rhombohedral In₃Ga₂PSb₄(112̄0) (space group R3m, #160), 6.6-Å-thick slab by PBEsol -> ionization potential 4.8 eV
monoclinic Sr₂Mg₂ZnCu₃Si₄ (space group Cm, #8) by r2SCAN -> volume 19 Å³ per atom
Ta2V3Ni (space group R-3m), neutral Ta-on-V antisite, 24-atom cell, from the pure elements by PBEsol -> defect formation energy 0.6 eV
orthorhombic Ga₄Se₃S (space group Pmc2₁, #26), isolated sheet, number of layers: 1 by r²SCAN+D3(BJ) -> cleavage energy 0.3 J/m²
monoclinic Rb₃KAg₂Sb₂ (space group Pm, #6) by r²SCAN+D3(BJ)-ATM+SOC -> calculated widest gap near the Fermi level 1.435 eV, calculated gap between filled and empty levels 1.435 eV
tetragonal Sc₂TiMnSi₂(001) (space group P4̄m2, #115), 21.1-Å-thick slab by LDA -> calculated band gap 0.0 eV
tetragonal VRh₆Al (space group P4/mmm, #123), Cu_Rh (site 2 of 2), substitution level 1/24 by PBEsol -> substitution energy 0.5 eV
tetragonal Ti₄AgAl₅(110) (space group P4/mmm, #123), 8.0-Å-thick slab by r2SCAN -> surface energy 1.7 J/m²